DFT results

## β-Ga2O3 (C2/m) with substitutional Re_Ga at a concentration of 1.6×10²¹ cm⁻³ (4.17% of Ga sites), periodic array of neutral dopants, site beside 6 O, at the undoped r2SCAN lattice, a competing form, site symmetry m
r2SCAN meta-GGA results
remark: not checked against measurements
energy relative to the preferred form with site symmetry m: 1.01 eV
mean NN distance dNN of Re: 2.065 Å
length of the shortest bond to rhenium: 1.974 Å
max. Re NN distance: 2.129 Å
Re off-center displacement: 0.04 Å

## rhombohedral InGaZnO4 (R3m) with Ta substituting for 25% of the Zn (3.1×10²¹ dopants per cm³), crystal with Ga and Zn in separate layers, periodic array of neutral dopants, at the undoped r2SCAN lattice, lowest competing form, site symmetry m
r2SCAN meta-GGA results
remark: not checked against measurements
energy relative to the preferred form with site symmetry m: 0.03 eV
mean NN distance dNN of Ta: 2.035 Å
length of the shortest bond to tantalum: 1.957 Å
max. Ta NN distance: 2.225 Å
Ta off-center displacement: 0.13 Å
total spin moment per impurity: 1.5 μB

## rhombohedral InGaZnO4 (R3m) with P substituting for 11.1% of the Zn (1.4×10²¹ dopants per cm³), crystal with Ga and Zn in separate layers, periodic array of neutral dopants, at the undoped r2SCAN lattice, second-lowest competing form, site symmetry m
r2SCAN meta-GGA results
remark: not checked against measurements
energy relative to the preferred form with site symmetry m: 0.93 eV
mean NN distance dNN of P: 1.984 Å
length of the shortest bond to phosphorus: 1.595 Å
max. P NN distance: 2.353 Å
P off-center displacement: 0.25 Å

## F-substituted 2H-MoSe2 (P63/mmc, 2.08% of Se replaced, N_F = 6.7×10²⁰ cm⁻³), bulk layered crystal, periodic array of neutral dopants, at the undoped r2SCAN+rVV10 lattice, a competing form, site symmetry 3m
r²SCAN+rVV10 results
remark: not checked against measurements
energy relative to the preferred form with site symmetry m: 0.21 eV
mean NN distance dNN of F: 2.273 Å
F off-center displacement: 0.41 Å
total spin moment per impurity: 0.92 μB